Simulation summary

Formula  Space group  Method  Mean distance from W to its 11 nearest neighbours [Å]
orthorhombic VWIr2  Imma  r2SCAN  2.701
orthorhombic VWCo2Ge2  Pmn21  r2SCAN  2.719